crystal & symmetry & system & method & remark & result \\
\hline
VPO5 & P4/nmm & sheet, 2 layers & LDA & - & electron affinity 6.34 eV \\
B2 Ba1 Ir1 Rh1 & I$\bar{4}$m2 & - & HSE06 & doubtful: it includes the strain energy of another functional's geometry & formation energy -0.63 eV per atom \\
Co8 W1(001) slab & I4/mmm & thickness t = 7.0 Å & HSE06 & doubtful: it includes the strain energy of another functional's geometry & surface energy 1.99 J/m² \\
Ge2 Mn6 P1 & P$\bar{6}$2m & - & r2SCAN & - & lattice constant a 6.392 Å; lattice constant c 3.394 Å; density 6.995 g/cm³; mean distance to the nearest neighbour 2.413 Å; shortest distance between two atoms 2.314 Å \\
L12 NbRu$_{3}$ & Pm$\bar{3}$m & Cd incorporated on the Ru sublattice (Cd$_{Ru}$), 1 in every 24 substituted & r2SCAN & doubtful & substitution energy 0.71 eV \\
Mo1 N1 Ta1 & P4/nmm & Pb incorporated on the Ta sublattice (Pb$_{Ta}$), 1 in every 8 substituted & HSE06 & - & density of states within about 0.4 eV of the Fermi level 0.253 states/eV per atom \\
Si1 Ti1(010) slab & Cmcm & thickness t = 18.6 Å & r2SCAN & - & density of states within about 0.2 eV of the Fermi level 0.650 states/eV per atom \\
Mg5Y & R32 & - & PBEsol & - & formation energy 0.02 eV per atom \\